r2SCAN+D3(BJ) run on Hf2MoTiN2 [Amm2] finished: N(E) within ~0.2 eV of E_F = 0.475 states/eV per atom
PBEsol run on orthorhombic Ca2Pd2Si [Immm] (remark: doubtful) finished: N(E) within ~0.2 eV of E_F = 0.499 states/eV per atom
vdW-DF2 run on tetragonal Lu3RhNi2 [P4/mmm] finished: N(E) within ~0.2 eV of E_F = 0.659 states/eV per atom, G_H = 34.87 GPa, E_VRH = 92.82 GPa, C11 = 134.5 GPa, C12 = 71.27 GPa, C13 = 66.94 GPa
LDA run on orthorhombic YGe3 [Cmcm], +2% axial strain in the [010] direction finished: N(E) within ~0.2 eV of E_F = 0.308 states/eV per atom
PBEsol run on cubic Hf2MnRu [Fm-3m], in the Ta2MnRu lattice finished: N(E) within ~0.2 eV of E_F = 0.775 states/eV per atom, Fermi velocity averaged over the Fermi surface = 4.051 10⁵ m/s, maximum local spin moment = 0.278 μB
HSE06 run on tetragonal Zr3In2Ga [P4/mmm] finished: N(E) within ~0.2 eV of E_F = 0.502 states/eV per atom
LDA run on B2 FeV, biaxially strained by -3% in the (001) plane finished: N(E) within ~0.2 eV of E_F = 1.642 states/eV per atom, Fermi velocity averaged over the Fermi surface = 2.662 10⁵ m/s, maximum local spin moment = 0.000 μB; vs expt.: unstrained FeV (Pm-3m): ordered moment 0.91 μB (for Fe, ordered alloy, average Fe moment)
LAK run on HfFeGa5 [P4/mmm], -3.6% uniaxial strain along [100], other dimensions held finished: N(E) within ~0.2 eV of E_F = 0.300 states/eV per atom
HSE06 run on orthorhombic Sc2TiO [Cmmm], in the Sc2ZrO lattice finished: N(E) within ~0.2 eV of E_F = 0.585 states/eV per atom, Fermi velocity averaged over the Fermi surface = 3.985 10⁵ m/s
LDA run on tetragonal Al4AuCu [I422], in the Mg4AuCu lattice (remark: doubtful) finished: N(E) within ~0.2 eV of E_F = 0.417 states/eV per atom
MS1 run on tetragonal Cu3Te2 [P4mm] finished: N(E) within ~0.2 eV of E_F = 0.360 states/eV per atom
r2SCAN run on tetragonal Cu4As [I4/m], uniaxial [110] strain of +2.4%, laterally clamped finished: N(E) within ~0.2 eV of E_F = 0.294 states/eV per atom, total energy per atom referenced to zero strain = 3.865 meV per atom, σ_uniaxial (tensile > 0) = 3.864 GPa